| Formula | Symmetry | Theory | Mixing energy relative to HgS and CdS in the F-43m structure [meV/atom] |
|---|---|---|---|
| CdHgS2 | P-4m2 | LDA | 3.573 |